Chevrel-phase AgMo₆Se₈ was studied in GFN1-xTB (tight binding), where its density of states within about 0.4 eV of the Fermi level equals 1.091 states/eV per atom.

orthorhombic Mo₆Ta₅W [Immm] was studied in SevenNet-l3i5 (machine-learned potential) (remark: without LO-TO splitting), where its top optical phonon equals 198 cm⁻¹.

Within TASK, AgAlGeS4 [I-4] is found to have a calculated band gap of 2.82 eV.

Within MS-B86bl, orthorhombic LuSi₂Zr [Amm2] (lattice parameters set to YLuSi₂ values) is found to have a density of states within about 0.2 eV of the Fermi level of 0.467 states/eV per atom and a mean Fermi velocity of 3.894 10⁵ m/s.

Within MACE-MPA-0 (machine-learned potential), trigonal Hg₃Se₅TeZn₃ [P3m1] is found to have an energy of formation of -0.40 eV per atom.

Within r²SCAN, tetragonal BFe₅Ge₂ [I4/mcm] is found to have a volume of 11.4 Å³ per atom.

InSb was studied in r²SCAN (remark: doubtful: the gap is so narrow that the bands may be crossed or inverted), where its calculated smallest direct gap equals 0.090 eV. Experiment gives it a band gap of 0.17 eV (zincblende, 300 K).

Within GGA-PBEsol, orthorhombic O₅Sc₂Sr₂ [Pbam] (under 6 GPa pressure) is found to have a volume of 13.4 Å³ per atom.

tetragonal Hg₂InLiS₂Se₂ [P4̄] (under biaxial strain of +1% in the (001) plane) was studied in GGA-PBEsol, where its volume equals 25.6 Å³ per atom.

rhombohedral F₆RaSn [R3̄] was studied in GGA-PBEsol, where its bulk modulus equals 35 GPa.

hexagonal O₃W [P6/mmm] (under biaxial strain of -1% in the (112̄0) plane) was studied in DFT-LDA, where its mean electron mass equals 0.22 electron masses. In the lab, unstrained O3W (P21/c) shows an electron mass of 0.9 m_e (298 K, approximate value).

Within r²SCAN+D3(BJ), orthorhombic Ga₂STe₂ [Imm2] is found to have a hole mass (harmonic mean over directions) of 0.449 m_e.